compound, system, method, remark, result
OH-terminated α-Al2O3(0001) with a bridging OH density of 15.3 nm⁻², "ordered monolayer of the aminosilane C6H17NSi (O-H* + R-SiMe2(NMe2) → O-SiMe2R* + HNMe2, R = ethyl)", BEEF-vdW on rev-vdW-DF2 geometries, "not checked against measurements; a small difference, which magnifies errors", "reaction energy per added molecule (on going from 2.04 to 2.56 per nm², negative if favourable) -0.1 eV; reaction energy per added molecule (on going from 2.56 to 3.41 per nm², negative if favourable) 3.9 eV"
clean Cu(111), "ordered monolayer of the carboxylic acid C13H10O2 (R-COOH → RCOO* + ½ H2, R = biphenyl-4-yl)", optB88-vdW on rev-vdW-DF2 geometries, "not checked against measurements; a small difference, which magnifies errors", "reaction energy per added molecule (on going from 3.64 to 4.55 per nm², negative if favourable) -2.1 eV; reaction energy per added molecule (on going from 4.55 to 5.21 per nm², negative if favourable) -0.6 eV"
(001) face of bare monoclinic WO3, "ordered monolayer of the alcohol C18H38O (R-OH → RO* + H*, R = octadecyl, H* on a surface anion)", BEEF-vdW on rev-vdW-DF2 geometries, "not checked against measurements; a small difference, which magnifies errors; at one density or more, protons moved, so the layer isn't quite the equation's product", "reaction energy per added molecule (on going from 1.84 to 3.69 per nm², negative if favourable) -2.1 eV"
(0001) face of beta-Si3N4 covered with 6.0 OH and 6.0 NH per nm², "ordered monolayer of the silanetriol C6H8O3Si (O-H* + R-Si(OH)3 → O-Si(OH)2R* + H2O, R = phenyl)", r²SCAN+rVV10 on rev-vdW-DF2 geometries, "not checked against measurements; the silanes aren't cross-linked; a small difference, which magnifies errors", "reaction energy per added molecule (on going from 2.00 to 4.00 per nm², negative if favourable) -0.7 eV"